DFT results

Compound, Method, Remark, Migration activation energy E_m of interstitial(cy) Ti parallel to [1-10] [eV], Migration activation energy E_m of interstitial(cy) Ti parallel to [33-2] [eV]
Ti diffusion along the Σ11 (113)[1-10] symmetric tilt grain boundary in bcc Mo, r2SCAN meta-GGA, this method missed its lab check, 1.36, 1.61